Calculated properties

cubic LiZn(111) on top of cubic LaNi2(100); r2SCAN+rVV10; minimum interfacial distance: 2.24 Å
fcc Cu(111) on top of trigonal SrGeTeO6(11-22), lattice match 2; r2SCAN+rVV10; minimum interfacial distance: 1.96 Å; interfacial dipole energy: -0.0281 eV
P-62m TaN(10-10) on R3m InGaZnO4(11-20); r2SCAN+rVV10; minimum interfacial distance: 1.97 Å; interfacial dipole energy: 0.772 eV
CdI2-type PdTe2(0001) on top of rhombohedral RbPrSe2(10-14); r2SCAN+rVV10; minimum interfacial distance: 3.27 Å; interfacial dipole energy: 0.790 eV
face-centered cubic Pt(111) on top of ε-ZnO2H2(010); r2SCAN+rVV10; minimum interfacial distance: 2.11 Å; interfacial dipole energy: 0.787 eV
Fm-3m Cu(110) on I41/a ZrGeO4(001), fit 3; r2SCAN+rVV10; minimum interfacial distance: 1.84 Å; interfacial dipole energy: 0.0789 eV
Pm-3m SrTl(111) on P-3m1 Ge2As2Te5(0001); r2SCAN+rVV10; minimum interfacial distance: 2.97 Å; interfacial dipole energy: -1.15 eV
3C-Ag(110) on top of monoclinic SrGa4O7(110); r2SCAN+rVV10; minimum interfacial distance: 2.21 Å; interfacial dipole energy: 0.0951 eV
Fm-3m Cu(100) on Fdd2 Sr3P4(110); r2SCAN+rVV10; minimum interfacial distance: 2.24 Å; interfacial dipole energy: 1.52 eV
trigonal CaCd2As2(0001) on top of hexagonal CdSe(0001)B, lattice match 2; r2SCAN+rVV10; minimum interfacial distance: 2.62 Å
Pm-3m ScAl3(100) on C2/m As2Te3(100); r2SCAN+rVV10; minimum interfacial distance: 2.53 Å; interfacial dipole energy: -0.749 eV
monoclinic PbTi3O7(001) on top of cubic Si(111); r2SCAN+rVV10; minimum interfacial distance: 1.67 Å
rhombohedral PdCoO2(01-12) on top of hexagonal AlN(0001)A, lattice match 2; r2SCAN+rVV10; minimum interfacial distance: 1.83 Å; interfacial dipole energy: -1.04 eV
Pm-3m ScPt3(100) on P42/mnm TiO2(100); r2SCAN+rVV10; minimum interfacial distance: 1.99 Å; interfacial dipole energy: -0.863 eV
Fm-3m Rh(110) on F-43m SiC(110); r2SCAN+rVV10; minimum interfacial distance: 2.06 Å; interfacial dipole energy: -0.859 eV
tetragonal Mn2Au(001) on top of orthorhombic Ag3PS4(100), lattice match 2; r2SCAN+rVV10; minimum interfacial distance: 2.31 Å; interfacial dipole energy: -1.28 eV
hexagonal NbN(10-10) on top of cubic ZnSe(110); r2SCAN+rVV10; minimum interfacial distance: 2.09 Å; interfacial dipole energy: -0.193 eV
cubic MgAu(111) on top of tetragonal BaTe3(101); r2SCAN+rVV10; minimum interfacial distance: 2.74 Å; interfacial dipole energy: -1.03 eV
body-centered cubic Nb(110) on top of tetragonal Ga2AsP(100) [zincblende (110)]; r2SCAN+rVV10; minimum interfacial distance: 2.52 Å; interfacial dipole energy: 0.310 eV
P-3m1 Ni2In3(10-10) on P63mc AlN(10-10); r2SCAN+rVV10; minimum interfacial distance: 1.97 Å; interfacial dipole energy: 0.0200 eV
P63/mmc Ta3AlC2(0001) on Pnma BeAl2O4(100); r2SCAN+rVV10; minimum interfacial distance: 2.36 Å; interfacial dipole energy: 1.65 eV
Fm-3m Co2MnGa(100) on P63mc BeO(10-10); r2SCAN+rVV10; minimum interfacial distance: 2.03 Å; interfacial dipole energy: 0.571 eV
orthorhombic Zr2Se(010) on top of zinc-blende BN(110); r2SCAN+rVV10; minimum interfacial distance: 2.25 Å; interfacial dipole energy: -1.37 eV
cubic Yb(110) on top of cubic ZnS(110); r2SCAN+rVV10; minimum interfacial distance: 2.69 Å; interfacial dipole energy: -1.51 eV
cubic C(111) on top of cubic Mg2Si(111); r2SCAN+rVV10; minimum interfacial distance: 2.03 Å
monoclinic MoO2(010) on top of cubic Li2S(110), lattice match 2; r2SCAN+rVV10; minimum interfacial distance: 1.77 Å; interfacial dipole energy: 0.509 eV
C2/m NbAs2(001) on Fm-3m GeTe(110); r2SCAN+rVV10; minimum interfacial distance: 2.53 Å; interfacial dipole energy: -0.486 eV
hexagonal NbSi2(10-10) on top of rhombohedral NaInSe2(10-14); r2SCAN+rVV10; minimum interfacial distance: 2.39 Å; interfacial dipole energy: -0.336 eV
AlB2-type ThNi2(10-10) on top of cubic CsPbF3(110), lattice match 2; r2SCAN+rVV10; minimum interfacial distance: 2.18 Å; interfacial dipole energy: -0.912 eV
face-centered cubic Au(111) on top of trigonal CaMg2As2(0001); r2SCAN+rVV10; minimum interfacial distance: 2.64 Å; interfacial dipole energy: 1.80 eV
face-centered cubic Pd(111) on top of orthorhombic GeS(100); r2SCAN+rVV10; minimum interfacial distance: 2.37 Å; interfacial dipole energy: 1.07 eV
P-6m2 MoC(10-10) on R-3 MgPSe3(0001), fit 2; r2SCAN+rVV10; minimum interfacial distance: 1.79 Å; interfacial dipole energy: 0.661 eV